First-principles data

## amorphous MoO3, OH coverage 4.1 nm⁻² (native MoOx model), reaction C2H5O* + H2O → EtOH + OH* at a full inhibitor layer of ethanol (bound by EtOH + OH* → C2H5O* + H2O; 3.4 per nm²), cell footprint 1.46 nm², gas pressure set to 10 Pa
transition-state theory on ωB97M-V//r2SCAN+rVV10 results
remark: r2SCAN+rVV10 missed its lab check on layers' densities and losses; one patch of a glass that a learned potential made
Arrhenius activation energy of the reaction from the adsorbed state (250 °C): 0.72 eV
log10 of the rate constant of the reaction from the adsorbed state in s⁻¹ (250 °C): 5.2
log10 of the reaction probability per collision (250 °C): -8.4

## pristine Cu(111), reaction Ru(tmm)(CO)3 → Ru(tmm)(CO)2* + CO* (Ru(tmm)(CO)3 = tricarbonyl(trimethylenemethane)ruthenium) at a full inhibitor layer of butyltrihydroxysilane (bound by Si(nBu)(OH)3 → SiC4H11O3* + ½ H2; 5.4 per nm²), less one molecule per cell,, cell footprint 1.48 nm², gas pressure set to 10 Pa
transition-state theory on rev-vdW-DF2//r2SCAN+rVV10 results
remark: not checked against measurements; a lower path may exist; a surface atom is drawn up, over an unknown barrier; from a constrained structure, not a true saddle; the final products' energy is unknown; the inhibitors move aside, over an unknown barrier; the reference layer relaxed to a lower form; with estimated vibrations
log10 of the net rate per site in s⁻¹, ignoring competing reactions (150 °C): -48.0
log10 of the net rate per site in s⁻¹, ignoring competing reactions (250 °C): -39.1
log10 of the net rate per site in s⁻¹, ignoring competing reactions (350 °C): -32.9

## pristine W(110), reaction [C4H9S]* + WCl5 → Cl* + [C4H9S]WCl4 at a full inhibitor layer of butanethiol (bound by BuSH → C4H9S* + ½ H2; 6.1 per nm²), cell footprint 1.48 nm², gas pressure set to 10 Pa
transition-state theory on rev-vdW-DF2//r2SCAN+rVV10 results
remark: not checked against measurements; a higher saddle may lie on the way; an inhibitor lifts off the surface, over an unknown barrier; from a constrained structure, not a true saddle; includes a rearrangement of the surface; the top may be a constrained point on the way into the layer; with estimated vibrations
log10 of the reverse rate constant in s⁻¹ (400 °C): 8.8
log10 of the reaction probability per collision (400 °C): -18.5

## TiN(111), with a full layer of O in the places of the next N, and H on one O in three, carrying the product of O-H* + MoCp2H2 → O-MoH(C5H5)2* + H2, H2 adsorbed, cell footprint 0.93 nm², gas pressure set to 10 Pa
transition-state theory on rev-vdW-DF2//r2SCAN+rVV10 results
remark: not checked against measurements; the precursor's own reaction is doubtful; the reference surface relaxed to a lower form
log10 of the equilibrium fractional coverage by the intact molecule, ignoring reactions (250 °C): -7.9

## a-Al2O3 (7.2 OH/nm²), reaction [C6H6N]* + ZnEt2 → Et* + [C6H6N]ZnEt (ZnEt2 = diethylzinc) at a full inhibitor layer of aniline (bound by aniline + OH* → C6H6N* + H2O; 4.5 per nm²), lateral cell area: 1.11 nm²
optB88-vdW//r2SCAN+rVV10 results
remark: not checked against measurements; one patch of a glass that a learned potential made; the slab has a lower form
reaction energy (from the separated reactants to the adsorbed products): 1.88 eV
reaction energy (from the separated reactants to the separated products): 0.67 eV

## amorphous SiO2 with 4.1 OH per nm², carrying the product of O-H* + Ru(cymene)(chd) → O-Ru(cymene)(chd·H)*, H2 adsorbed, 1.45 nm² cell
r2SCAN+rVV10 results
remark: one patch of a glass that a learned potential made; the precursor's own reaction is doubtful; the slab has a lower form
change in the cell's dipole moment on adsorption (positive if its positive end points outward): 0.06 e Å
zero-point correction to the adsorption energy: 0.04 eV
harmonic entropy of adsorption (250 °C, 1 bar): -59 J/(mol K)

## amorphous HfO2 with 6.7 OH per nm², MoCl5 adsorbed on a full inhibitor layer of trimethoxy(propyl)silane (bound by Si(nPr)(OMe)3 + H* → SiC5H13O2* + CH4O; 2.5 per nm²), 1.19 nm² cell
transition-state theory on HSE06-D3(BJ)//r2SCAN+rVV10 results
remark: not checked against measurements; its electronic state is in doubt; one patch of a glass that a learned potential made; with estimated vibrations
log10 of the rate constant of molecular desorption in s⁻¹ (250 °C): 12.3

## amorphous WO3 with 4.1 OH/nm² (model of the native oxide on W), reaction O-H* + Hf(NMe2)4 → O-Hf(NMe2)3* + HNMe2 (Hf(NMe2)4 = tetrakis(dimethylamido)hafnium) at a full inhibitor layer of butylphosphonic acid (bound by BuPO3H2 + OH* → PC4H10O3* + H2O; 1.4 per nm²), lateral cell area: 1.46 nm²
rev-vdW-DF2//r2SCAN+rVV10 results
remark: not checked against measurements; a higher saddle may lie on the way; an unconfirmed saddle; may be too low, as electrons probably enter the slab's coarsely sampled conduction band; one patch of a glass that a learned potential made
transition-state energy (relative to the separated reactants): -0.51 eV
shift of the transition-state energy by the inhibitor (inhibited less uninhibited surface, each at its best site): 0.59 eV

## wurtzite CoO(0001) with 5.7 bridging OH per nm² (a model of cobalt's native oxide), carrying the product of Ru(EtCp)2 → C14H17Ru* + H* (by C-H scission, and then H2O leaves to the gas, taking the surface's OH with it), H2 adsorbed, lateral cell area: 1.40 nm²
HSE06-D3(BJ)//r2SCAN+rVV10 results
remark: not checked against measurements; the precursor's own reaction is doubtful
molecular adsorption energy (negative if bound): -0.12 eV

## bare CoSi2(111) slab with a Si-Co-Si top trilayer, tetrakis(dimethylamido)hafnium adsorbed on a full inhibitor layer of aniline (bound by aniline → C6H6N* + H*; 3.6 per nm²), cell footprint 1.10 nm², gas pressure set to 10 Pa
transition-state theory on r2SCAN+rVV10 results
remark: not checked against measurements; with estimated vibrations
log10 of the equilibrium fractional coverage by the intact molecule, ignoring reactions (250 °C): -8.8

## clean Ru(0001) against amorphous Si3N4 bearing 4.3 F/nm² and 4.3 NH/nm², initial uptake of bis(cyclopentadienyl)ruthenium with no inhibitor, partial pressure of the precursor: 10 Pa
transition-state theory on rev-vdW-DF2//r2SCAN+rVV10 (no better than guessing on published processes) results
remark: this method missed its lab check on sticking probabilities; first steps on ideal surfaces, not a film's selectivity; one patch of a glass that a learned potential made; the limits are for a further step that takes 1 s or no time; the slab has a lower form; this approach missed its lab check on selectivity; uptake on Ru(0001) may be too high; uptake on fluorinated Si3N4 may be too high
lower limit of log10 of the uptake rate on Ru(0001) over that on fluorinated Si3N4 (150 °C): 25.2
upper limit of log10 of the uptake rate on Ru(0001) over that on fluorinated Si3N4 (150 °C): 27.5

## β-Si3N4(0001) with 6.0 OH and 6.0 NH per nm², carrying the product of O-H* + Ru(PhEt)(Et-chd) → O-Ru(PhEt)(Et-chd·H)*, reaction Ru(PhEt)(Et-chd·H)* + H2 → Ru(Et-chd·H)(H2)* + PhEt (with further changes of bonds), lateral cell area: 1.50 nm²
HSE06-D3(BJ)//r2SCAN+rVV10 results
remark: not checked against measurements; other bonds change too; the slab has a lower form
reaction energy (from the separated reactants to the separated products): -0.25 eV

## bare Mo(110), reaction [C4H9S]* + ZnEt2 → Et* + [C4H9S]ZnEt (ZnEt2 = diethylzinc) at a full inhibitor layer of butanethiol (bound by BuSH → C4H9S* + ½ H2; 5.9 per nm²), 1.54 nm² cell, gas at 10 Pa
transition-state theory on optB88-vdW//r2SCAN+rVV10 results
remark: not checked against measurements; from a constrained structure, not a true saddle; the products lie above the transition state; the top may be a constrained point on the way into the layer; with estimated vibrations
log10 of the net rate per site in s⁻¹, ignoring competing reactions (150 °C): -30.7
log10 of the net rate per site in s⁻¹, ignoring competing reactions (250 °C): -24.0
log10 of the net rate per site in s⁻¹, ignoring competing reactions (350 °C): -19.4

## bare Ru(0001), reaction HfCl4 → HfCl3* + Cl* at a full inhibitor layer of butylsilane (bound by SiH3(nBu) → SiC4H10* + H2; 6.3 per nm²), less one molecule per cell,, 1.57 nm² cell
r2SCAN+rVV10 results
remark: not checked against measurements; the inhibitors move aside, over an unknown barrier; the reference layer relaxed to a lower form; the top may be a constrained point on the way into the layer
transition-state energy (relative to the separated reactants): 1.89 eV
shift of the transition-state energy by the inhibitor (inhibited less uninhibited surface, each at its best site): 4.71 eV

## Si(100)-(2×1), with one NH2 and one H on each dimer, and every NH2 on the same side of the row, tetrakis(dimethylamido)hafnium adsorbed on a full inhibitor layer of butanethiol (bound by BuSH + NH2* → C4H9S* + NH3; 3.4 per nm²), 1.18 nm² cell
transition-state theory on optB88-vdW//r2SCAN+rVV10 results
remark: not checked against measurements; with estimated vibrations
log10 of the rate constant of molecular desorption in s⁻¹ (150 °C): 9.4
log10 of the rate constant of molecular desorption in s⁻¹ (250 °C): 11.3
log10 of the rate constant of molecular desorption in s⁻¹ (350 °C): 12.5

## Cu2O(100) with 5.6 bridging OH per nm² (a model of copper's native oxide), carrying the product of O-H* + Mo(NMe2)4 → O-Mo(NMe2)3* + HNMe2, H2 adsorbed, 1.43 nm² cell
HSE06-D3(BJ)//r2SCAN+rVV10 results
remark: not checked against measurements
molecular adsorption energy (negative if bound): -0.05 eV

## hydroxylated m-ZrO2(-111), bridging OH coverage 4.5 nm⁻², reaction O-H* + Ru(C6H6)(chd) → O-Ru(chd)(C6H6·H)* (Ru(C6H6)(chd) = (benzene)(1,3-cyclohexadiene)ruthenium), lateral cell area: 1.33 nm²
r2SCAN+rVV10 results
remark: this method missed its lab check on barriers; a higher saddle may lie on the way; a lower path may exist
activation barrier (from the adsorbed state): 2.27 eV
transition-state energy (relative to the separated reactants): 1.28 eV

## pristine Co(0001), reaction MoO2Cl2 → MoO2Cl2* (between the inhibitors) at a full inhibitor layer of butanal (bound by butanal → C4H7O* + ½ H2; 6.1 per nm²), less one molecule per cell,, lateral cell area: 1.47 nm²
r2SCAN+rVV10 results
remark: not checked against measurements; the inhibitors move aside, over an unknown barrier; the reference layer relaxed to a lower form
reaction energy (from the separated reactants to the adsorbed products): -1.90 eV